Calculated properties

Crystal, Space group, System, Functional, Remark, Result
zinc-blende GaAs, -, "Mn-for-Ga substitution, charge -1, spin 5/2, about Td symmetry, nucleus: As with 3 Ga at 2.42 Å and 1 Mn at 2.51 Å, 2.51 Å from the atom with the most spin, mean of 4 alike", r2SCAN on HSE06 geometries, -, CQ(⁷⁵As) -90.8 MHz; Voronoi atomic spin population ρ 0.017 electrons
4H-SiC, "P6_3mc, No. 186", "Hg-for-Si substitution, 4H polytype, charge -1, spin 1/2, on the hexagonal site of Si, about C1 symmetry, nucleus: Si with 4 C at 1.84 to 1.90 Å, 1.84 Å from the atom with the most spin, mean of 2 alike", PBEsol on HSE06 geometries, -, Voronoi atomic spin population ρ 0.005 electrons
H interstitial near the 4H-SiC(11-20)/nitrided SiO2 interface, -, "1.4 Å into the amorphous SiO2 from interface 1, bonded to 1 N at charge +1, bonded to 1 Si at charge -1", HISS, one site in one model; its depth differs with its charge; the same calculation in HSE06 missed its lab check, +1/-1 CTL referenced to the 4H-SiC VBM 3.01 eV
the gas-phase insertion SiH(N(CH3)2)3 + SiCl2 → CH3N(CH3)Si(N(CH3)2)(SiHCl2)N(CH3)CH3, -, -, transition-state theory with Eckart tunneling on ωB97M-V//ωB97X-D3(BJ), this method missed its lab check on rates; may be far slower at low pressure, log₁₀[k∞(100 °C)/(cm³ molec⁻¹ s⁻¹)] -20.8; log₁₀[k∞(200 °C)/(cm³ molec⁻¹ s⁻¹)] -19.6; log₁₀[k∞(300 °C)/(cm³ molec⁻¹ s⁻¹)] -18.8; log₁₀[k∞(400 °C)/(cm³ molec⁻¹ s⁻¹)] -18.3